Calculated properties

Within optB88-vdW//rev-vdW-DF2, the dissociation of adsorbed SiH₃N(CH₃)₂ into adsorbed SiH₂N(CH₃)₂ and H on Co/Si-terminated CoSi(100) at a preadsorbed Si coverage of 13.7 nm⁻² (A = 1.17 nm²) (remark: the same calculation in rev-vdW-DF2 missed its lab check on clean surfaces' barriers; it binds differently on the clean surface) is found to have a transition-state energy relative to that on the clean surface, both referenced to the gas phase of 1.77 eV.
the reaction Ti(N(CH3)2)3(Cp)* → Ti(CH3NCH2)(N(CH3)2)2(Cp)* + H* on Si-terminated C54-TiSi2(111) precovered with 2.8 (Cp) per nm² (1.82 nm² cell) was studied in r2SCAN+rVV10//rev-vdW-DF2 (remark: the same calculation in rev-vdW-DF2 missed its lab check on clean surfaces' barriers; it binds differently on the clean surface), where its transition-state energy relative to that on the clean surface, both referenced to the gas phase equals 0.58 eV.
Within RPBE//rev-vdW-DF2, the reaction Ru(C2H5)Cp(CO)2* + H* → Ru(C2H5)(CO)2* + CpH* on Ru(10-15) precovered with 11.8 H per nm² (A = 1.69 nm²) (remark: only an estimate, as no saddle converged; it binds differently on the clean surface; the clean surface's cell may differ in width; the clean surface's value is doubtful) is found to have a transition-state energy relative to that on the clean surface, both referenced to the gas phase of 2.72 eV.
Within r2SCAN+rVV10//rev-vdW-DF2, the reaction Si2H6* + F* → SiH3SiH2* + HF* on Si-terminated Mo3Si(110) precovered with 14.8 F per nm² (1.35 nm² cell) (remark: the same calculation in rev-vdW-DF2 missed its lab check on clean surfaces' barriers; the layer has a lower arrangement that the search missed; the barrier may be too high, as the path starts above the reactants' lowest state; the surface itself rearranges; the layer rearranges into a higher form than its reference, and a lower one may exist; may include a further rebuilding of the surface; the clean surface was searched harder than the layer; it binds differently on the clean surface) is found to have a transition-state energy relative to that on the clean surface, both referenced to the gas phase of 2.65 eV.